First-principles data

DFT-r2SCAN predicts that cubic Ba₂HgSi (space group Fm-3m, No. 225) has a ΔH_f of -0.49 eV per atom.

DFT-r2SCAN predicts that cubic SrMo₂O₆ (space group Fm-3m, No. 225) has a ΔH_f of -2.48 eV per atom.

DFT-r2SCAN gives hexagonal LaZnPb (space group P6₃/mmc, No. 194) a ΔH_f of -0.66 eV per atom.

DFT-r2SCAN predicts that triclinic Cd₆Ti₆O₁₇(TeO₃) (space group P1, No. 1) has a ΔH_f of -2.38 eV per atom.

r2SCAN+rVV10 gives 1T-zirconium(IV) sulfide a ΔH_f of -1.80 eV per atom. In the lab, it shows a formation enthalpy of -135.3 kcal/mol (298 K).

r2SCAN+rVV10 predicts that wurtzite aluminum antimonide has a ΔH_f of -0.23 eV per atom. Experiment gives AlSb (sphalerite, F-43m) a formation enthalpy of -12.44 kcal/mol (298 K, extrapolated from 800 K with constant ΔCp, solid-electrolyte emf).

r2SCAN+rVV10 predicts that Y2TeI2 (space group P-3m1) has a ΔH_f of -1.51 eV per atom.

DFT-r2SCAN gives R-phase BFO a ΔH_f of -1.48 eV per atom.

DFT-HSE06 gives rhombohedral GaAlO₃ (space group R3m, No. 160) a ΔH_f of -2.50 eV per atom.

optB86b-vdW predicts that LaYSe4 (space group P4mm) has a ΔH_f of -1.73 eV per atom.

DFT-r2SCAN predicts that hexagonal YCu₂Ag₃ (space group P6/mmm, No. 191) has a ΔH_f of -0.07 eV per atom.

DFT-r2SCAN gives trigonal LiCePd₂P₂ (space group P-3m1, No. 164) a ΔH_f of -1.04 eV per atom.

r2SCAN+rVV10 gives triclinic Li₂(NH₃)CN₂ (space group P1, No. 1) a ΔH_f of -0.55 eV per atom.

DFT-r2SCAN gives tetragonal Ti₃Ta₂Sb (space group P4/mmm, No. 123) a ΔH_f of -0.19 eV per atom.

r2SCAN+rVV10 gives tetragonal zirconium silicon sulfide (space group P4/nmm, No. 129) a ΔH_f of -1.40 eV per atom.

DFT-r2SCAN gives cubic YbSn₃ (space group Pm-3m, No. 221) a ΔH_f of -0.42 eV per atom. In the lab, it shows a formation enthalpy of -42.1 kcal/mol, or -0.4564 eV/atom (AuCu3 type).

DFT-r2SCAN predicts that orthorhombic potassium zirconate (space group Cmcm, No. 63) has a ΔH_f of -2.68 eV per atom.

r2SCAN+rVV10 gives monoclinic K₂NbMo₅S₆ (space group Pm, No. 6) a ΔH_f of -0.94 eV per atom.

r2SCAN+rVV10 predicts that monoclinic ZnSeO₄·H₂O (space group C2/c, No. 15) has a ΔH_f of -1.10 eV per atom. As measured, it has a formation enthalpy of -1.1321 eV/atom (298.15 K, solution calorimetry).

DFT-r2SCAN predicts that CsSb3O4Br2 (space group Amm2) has a ΔH_f of -1.37 eV per atom.

DFT-r2SCAN gives orthorhombic Mg₃Pt₅ (space group Cmmm, No. 65) a ΔH_f of -0.77 eV per atom.

DFT-r2SCAN gives trigonal BaMg₂Bi₂ (space group P-3m1, No. 164) a ΔH_f of -0.80 eV per atom.

DFT-r2SCAN predicts that rhombohedral Si₇BC₇N (space group R3m, No. 160) has a ΔH_f of -0.32 eV per atom.

DFT-PBE gives tetragonal ReNi₄ (space group I4/m, No. 87) a ΔH_f of -0.06 eV per atom.

r2SCAN+rVV10 predicts that monoclinic calcium thiocyanate (space group C2/m, No. 12) has a ΔH_f of -0.52 eV per atom.

DFT-r2SCAN predicts that monoclinic Pt₂GeSiTe₂ (space group P2₁, No. 4) has a ΔH_f of -0.49 eV per atom.

DFT-r2SCAN predicts that tetragonal CeThO₄ (space group I4₁/amd, No. 141) has a ΔH_f of -3.95 eV per atom.

DFT-r2SCAN gives trigonal Na₂Ca₂LuSbF₁₂ (space group P3, No. 143) (without spin polarization) a ΔH_f of -3.60 eV per atom.

DFT-PBEsol gives tetragonal AcAgSb₂ (space group I4/mmm, No. 139) a ΔH_f of -0.73 eV per atom.

r2SCAN+rVV10 gives rhombohedral Cs₃(PF₆)₂Br (space group R-3c, No. 167) a ΔH_f of -2.95 eV per atom.

DFT-PBEsol gives trigonal NiPdSb₂ (space group P-3m1, No. 164) a ΔH_f of -0.38 eV per atom.

DFT-r2SCAN gives YZrN2 (space group P4/mmm) a ΔH_f of -1.92 eV per atom.